DFT results

Compound; Space group; System; Method; Remark; Result
monoclinic ordered In1.5Ga0.5NAs; #8; biaxially strained by +1% in the (010) plane; PET-MAD-S 1.6+D3(BJ) (machine-learned potential); without LO-TO splitting; highest zone-center phonon 526 cm-1
trigonal MnNi3Ga2; #164; biaxially strained by -0.75% in the (0001) plane; r2SCAN; -; theoretical band gap 0.0 eV
rhombohedral YAgSSe; #166; -; r2SCAN+D3(BJ)-ATM; -; static dielectric constant 19
tetragonal KAlSiO4; #82; +3.6% biaxial strain in (110), no Poisson relaxation; r2SCAN; -; "mean distance to the nearest neighbour 1.832 Å; shortest distance from O to its first shell of neighbours 1.626 Å; longest distance from O to its first shell of neighbours 1.757 Å"
tetragonal ordered K0.5Na0.5MgP; #99; -; WC; -; theoretical band gap 1.4 eV
tetragonal BeOsGe; #107; -; r2SCAN; -; volume 12 Å³/atom
rhombohedral Ta2Nb3V; #166; -; LAK; -; density of states within about 0.2 eV of the Fermi level 0.863 states/eV per atom
CoIr3Sb4Te4; R3; +2.4% biaxial strain in the (0001) plane, other dimensions held; PBEsol; without LO-TO splitting; highest zone-center phonon 216 cm-1
orthorhombic La2ZnCu; #38; -; PET-OMat-S (machine-learned potential); -; volume 26 Å³/atom
Ir2RhTe3S6; C2/m; -; r2SCAN; -; formation energy -0.3 eV/atom
tetragonal ScPd2Cu; #123; -; PBEsol; -; elastic Debye temperature 361.2 K
SrRu2As2; I4/mmm; -; AM05; -; density of states within about 0.2 eV of the Fermi level 0.342 states/eV per atom